First-principles data

GGA-PBE gives Al2In4P3Sb3 in P3m1, trigonal (+1.5% uniaxial strain along [0001]) a V/N of 30 Å³/atom.
SevenNet-0 (machine-learned potential) gives Ba2O6TiZr in P4/mmm, tetragonal a V/N of 14 Å³/atom.
GGA-PBE gives ordered Sc0.5Al0.5N in P4/mmm, tetragonal a V/N of 10 Å³/atom.
MACE-MPA-0 (machine-learned potential) gives Hf3NbO8 in Cmmm a V/N of 11 Å³/atom.
GGA-PBEsol gives C2NbSi in P3m1, trigonal (+1.5% uniaxial strain along [1-100]) a V/N of 12 Å³/atom.
PET-OMAD-S (machine-learned potential) predicts that Al4AsN3 in Pmm2, orthorhombic has a V/N of 13 Å³/atom.
PET-OMat-S+D3(BJ) (machine-learned potential) predicts that ordered Bi2S1.5Te1.5 in C2/m, monoclinic (at 3 GPa) has a V/N of 28 Å³/atom.
rev-vdW-DF2 gives I2MoP2W in Pmc21, orthorhombic (-3% biaxial strain in the (010) plane) a V/N of 21 Å³/atom.
optB88-vdW gives ordered ZnS0.5Se0.5 in F-43m, cubic a V/N of 22 Å³/atom.
r²SCAN predicts that As2Cu2Sr in P-3m1, trigonal has a V/N of 21 Å³/atom.
GGA-PBE gives GeSiO4 in P21 a V/N of 16 Å³/atom.
r²SCAN gives GeSi4Sn in Cm, monoclinic (+0.8% uniaxial strain along [100]) a V/N of 25 Å³/atom.
GGA-PBE gives ordered ZnSe0.5Te0.5 in P3m1, trigonal a V/N of 27 Å³/atom.
PET-OMat-S (machine-learned potential) predicts that C2MoSi in R3m, rhombohedral has a V/N of 12 Å³/atom.
r²SCAN predicts that CoCuAl5 in Cm (+2.4% uniaxial strain along [010]) has a V/N of 14 Å³/atom.
PET-MAD-S 1.6 (machine-learned potential) gives ordered Hg0.5Cd0.5S in P4/mmm, tetragonal a V/N of 21 Å³/atom.